{"compound": "a-InGaZnO4 at a low density of 4.75 g/cm³", "system": "O atom (bonded to 2 In and 1 Zn; 3.53 Å from the defect) at interstitial H (charge -1; as a hydroxyl; nearest metals Ga at 2.5 Å, Zn at 2.5 Å, Ga at 2.9 Å, Zn at 2.9 Å and Zn at 3.2 Å)", "method": "HSE06 on r²SCAN geometries", "remark": "such values missed their lab check; a learned potential made the glass; metals trap two of the electrons, and in HSE06 such forms are almost never as stable as charge +1; includes a lasting rearrangement of the glass", "NQCC C_Q for ¹⁷O [MHz]": 5.53}
{"compound": "amorphous Ga-Zn oxide (Ga:Zn = 1:2)", "system": "O atom (bonded to 1 Ga and 3 Zn; 3.22 Å from the defect) at an O vacancy holding one H (charge -1; as H on metal; the missing O was bonded to 2 Ga and 1 Zn; nearest metals Zn at 1.6 Å, Ga at 1.8 Å, Zn at 3.0 Å, Ga at 3.2 Å and Zn at 3.3 Å)", "method": "LAK on r²SCAN geometries", "remark": "such values missed their lab check; a learned potential made the glass; metals trap two of the electrons, and in HSE06 such forms are almost never as stable as charge +1", "NQCC C_Q for ¹⁷O [MHz]": 2.73}
{"compound": "non-crystalline In–Ga–Zn oxide with [In]:[Ga]:[Zn] = 4:2:3", "system": "O atom (bonded to 3 In and 1 Zn; 3.01 Å from the defect) at an O vacancy holding one H (charge -1; as H on metal; the missing O was bonded to 1 In, 1 Ga and 2 Zn; nearest metals In at 1.4 Å, In at 2.1 Å, In at 2.1 Å, Zn at 3.0 Å and Ga at 3.4 Å)", "method": "LAK on r²SCAN geometries", "remark": "such values missed their lab check; a learned potential made the glass; metals trap two of the electrons, and in HSE06 such forms are almost never as stable as charge +1", "NQCC C_Q for ¹⁷O [MHz]": 1.84}
{"compound": "In-Zn-O in the amorphous phase (In:Zn at. ratio 1:1)", "system": "O atom (bonded to 3 In and 1 Zn at 2.00 to 2.35 Å), sample 2, generated by quenching, no defect introduced", "method": "HSE06 on r²SCAN geometries", "remark": "such values missed their lab check; a learned potential made the glass", "NQCC C_Q for ¹⁷O [MHz]": 2.10}
{"compound": "non-crystalline In–Ga–Zn oxide with [In]:[Ga]:[Zn] = 2:1:1", "system": "O atom (bonded to 2 In and 1 Ga; 3.75 Å from the defect) at an O vacancy holding two H (charge +2; as one H on metal and a hydroxyl; the missing O was bonded to 1 In, 1 Ga and 2 Zn; nearest metals In at 1.8 Å, Zn at 2.0 Å, Zn at 2.2 Å, Ga at 2.4 Å and Zn at 3.6 Å)", "method": "LAK on r²SCAN geometries", "remark": "such values missed their lab check; a learned potential made the glass", "NQCC C_Q for ¹⁷O [MHz]": 5.40}
{"compound": "non-crystalline In–Ga–Zn oxide with [In]:[Ga]:[Zn] = 4:1:1", "system": "O atom (bonded to 4 In; to 3 In without the defect; 2.82 Å from the defect) at interstitial H (charge -1; as H on metal; nearest metals Zn at 1.7 Å, In at 2.3 Å, In at 2.4 Å, In at 2.5 Å and In at 3.0 Å)", "method": "r²SCAN", "remark": "such values missed their lab check; a learned potential made the glass; usually not the lowest form at this charge; includes a lasting rearrangement of the glass", "NQCC C_Q for ¹⁷O [MHz]": -3.05, "EFG tensor asymmetry": 0.53}
{"compound": "amorphous In-Ga-Zn oxide (In:Ga:Zn = 2:1:3)", "system": "O atom (bonded to 2 In, 1 Ga and 1 Zn; 3.28 Å from the defect) at an O vacancy (charge 0; the missing O was bonded to 1 In, 1 Ga and 2 Zn; nearest metals Zn at 1.7 Å, In at 1.7 Å, Ga at 2.0 Å, Zn at 2.4 Å and Zn at 3.5 Å)", "method": "LAK on r²SCAN geometries", "remark": "such values missed their lab check; a learned potential made the glass; it may ionize in a larger cell; includes a lasting rearrangement of the glass", "NQCC C_Q for ¹⁷O [MHz]": 2.83}
{"compound": "amorphous In-Ga-Zn oxide (In:Ga:Zn = 5:1:3)", "system": "O atom (of a hydroxyl; neighbours Ga at 1.84 Å (which has 4 O), Zn at 2.14 Å (5 O), In at 2.28 Å (4 O); H at 1.026 Å; 1.03 Å from the defect) at interstitial H (charge -1; as a hydroxyl; nearest metals Ga at 2.4 Å, Ga at 2.6 Å, Zn at 2.6 Å, In at 2.7 Å and In at 2.8 Å)", "method": "r²SCAN", "remark": "such values missed their lab check; a learned potential made the glass; it may ionize in a larger cell; metals trap two of the electrons, and in HSE06 such forms are almost never as stable as charge +1; includes a lasting rearrangement of the glass", "NQCC C_Q for ¹⁷O [MHz]": -4.49, "EFG tensor asymmetry": 0.39}
{"compound": "non-crystalline In–Ga–Zn oxide with [In]:[Ga]:[Zn] = 2:2:1", "system": "O atom (bonded to 1 In, 2 Ga and 1 Zn at 1.98 to 2.29 Å), sample 6, generated by quenching, no defect introduced", "method": "r²SCAN", "remark": "such values missed their lab check; a learned potential made the glass", "NQCC C_Q for ¹⁷O [MHz]": -2.46, "EFG tensor asymmetry": 0.74}
{"compound": "In-Ga-O in the amorphous phase (In:Ga at. ratio 1:1)", "system": "O atom (bonded to 3 In and 1 Ga; 3.19 Å from the defect) at interstitial H (charge -1; as a hydroxyl; nearest metals Ga at 2.4 Å, In at 2.6 Å, In at 2.7 Å, Ga at 2.8 Å and Ga at 2.9 Å)", "method": "r²SCAN", "remark": "such values missed their lab check; a learned potential made the glass; the structure isn't a minimum in HSE06; metals trap two of the electrons, and in HSE06 such forms are almost never as stable as charge +1; includes a lasting rearrangement of the glass", "NQCC C_Q for ¹⁷O [MHz]": -2.98, "EFG tensor asymmetry": 0.53}
{"compound": "non-crystalline In–Ga–Zn oxide with [In]:[Ga]:[Zn] = 1:1:4", "system": "O atom (bonded to 4 Zn; 3.01 Å from the defect) at interstitial H (charge -1; as a hydroxyl; nearest metals In at 2.5 Å, Zn at 2.7 Å, Zn at 2.7 Å, Zn at 2.7 Å and Zn at 2.7 Å)", "method": "r²SCAN", "remark": "such values missed their lab check; a learned potential made the glass; metals trap two of the electrons, and in HSE06 such forms are almost never as stable as charge +1; includes a lasting rearrangement of the glass", "NQCC C_Q for ¹⁷O [MHz]": -2.38, "EFG tensor asymmetry": 0.76}
{"compound": "Ga-Zn-O in the amorphous phase (Ga:Zn at. ratio 5:1)", "system": "O atom (bonded to 2 Ga and 1 Zn at 1.81 to 1.94 Å) (the lower in coupling of 2 such), sample 1, generated by quenching, no defect introduced", "method": "HSE06 on r²SCAN geometries", "remark": "such values missed their lab check; a learned potential made the glass", "NQCC C_Q for ¹⁷O [MHz]": -4.98}
{"compound": "amorphous In-Ga-Zn oxide (In:Ga:Zn = 10:1:1)", "system": "O atom (bonded to 2 In and 2 Zn; 3.44 Å from the defect) at an O vacancy holding two H (charge 0; as two H on metals; the missing O was bonded to 3 In and 1 Zn; nearest metals In at 2.1 Å, In at 2.2 Å, Zn at 2.3 Å, In at 3.1 Å and In at 3.2 Å)", "method": "r²SCAN", "remark": "such values missed their lab check; a learned potential made the glass", "NQCC C_Q for ¹⁷O [MHz]": 2.17, "EFG tensor asymmetry": 0.21}
{"compound": "amorphous In-Zn oxide (In:Zn = 5:1)", "system": "O atom (bonded to 3 In at 2.07 to 2.09 Å), defect-free, quenched sample 2", "method": "HSE06 on r²SCAN geometries", "remark": "such values missed their lab check; a learned potential made the glass", "NQCC C_Q for ¹⁷O [MHz]": 4.79}
{"compound": "non-crystalline In–Ga–Zn oxide with [In]:[Ga]:[Zn] = 1:1:2", "system": "O atom (bonded to 2 In, 1 Ga and 1 Zn; 3.52 Å from the defect) at an O vacancy holding one H (charge -1; as H on metal; the missing O was bonded to 2 In and 2 Zn; nearest metals Zn at 1.6 Å, In at 1.9 Å, Zn at 2.3 Å, In at 2.8 Å and Zn at 3.5 Å)", "method": "HSE06 on r²SCAN geometries", "remark": "such values missed their lab check; a learned potential made the glass; metals trap two of the electrons, and in HSE06 such forms are almost never as stable as charge +1", "NQCC C_Q for ¹⁷O [MHz]": 2.25}
{"compound": "non-crystalline In–Ga–Zn oxide with [In]:[Ga]:[Zn] = 2:3:1", "system": "O atom (bonded to 4 In; 3.71 Å from the defect) at interstitial H (charge +1; as a hydroxyl; nearest metals In at 2.7 Å, In at 2.8 Å, In at 2.9 Å, In at 2.9 Å and In at 3.0 Å)", "method": "r²SCAN", "remark": "such values missed their lab check; a learned potential made the glass; the sign means little, as η is near 1", "NQCC C_Q for ¹⁷O [MHz]": -2.37, "EFG tensor asymmetry": 0.97}